{"compound": "Na4Ce3MnSe8", "space_group": "R-3m", "method": "r2SCAN+rVV10", "mean Na Bader volume [Å3]": 9.6, "mean Ce Bader volume [Å3]": 20.2, "mean Mn Bader volume [Å3]": 13.7, "mean Se Bader volume [Å3]": 37.5}
{"compound": "Rb4SnGeTe6", "space_group": "P1, No. 1", "method": "r2SCAN+rVV10", "mean Rb Bader volume [Å3]": 30.8, "mean Sn Bader volume [Å3]": 26.3, "mean Ge Bader volume [Å3]": 20.7, "mean Te Bader volume [Å3]": 54.6}
{"compound": "C16H16N2OS", "space_group": "P-1, No. 2", "method": "r2SCAN+rVV10", "mean C Bader volume [Å3]": 10.2, "mean H Bader volume [Å3]": 6.2, "mean O Bader volume [Å3]": 16.5, "mean N Bader volume [Å3]": 13.0, "mean S Bader volume [Å3]": 30.4}
{"compound": "KTl2NiBr6", "space_group": "P21/c, No. 14", "method": "r2SCAN+U+rVV10", "mean K Bader volume [Å3]": 20.8, "mean Tl Bader volume [Å3]": 28.1, "mean Ni Bader volume [Å3]": 11.3, "mean Br Bader volume [Å3]": 35.0}
{"compound": "Zr4AgIn3", "space_group": "I4/mmm", "method": "r²SCAN", "mean Zr Bader volume [Å3]": 18.0, "mean Ag Bader volume [Å3]": 23.6, "mean In Bader volume [Å3]": 25.1}
{"compound": "La2Ti3VO10", "space_group": "C222, No. 21", "method": "r2SCAN+U", "mean La Bader volume [Å3]": 17.5, "mean Ti Bader volume [Å3]": 6.9, "mean V Bader volume [Å3]": 8.7, "mean O Bader volume [Å3]": 12.6}
{"compound": "La2PtCu3", "space_group": "Fmmm, No. 69", "method": "r²SCAN", "mean La Bader volume [Å3]": 22.0, "mean Pt Bader volume [Å3]": 27.1, "mean Cu Bader volume [Å3]": 18.5}
{"compound": "Hf6Zr2N", "space_group": "Fm-3m, No. 225", "method": "r²SCAN", "mean Hf Bader volume [Å3]": 21.3, "mean Zr Bader volume [Å3]": 21.3, "mean N Bader volume [Å3]": 12.2}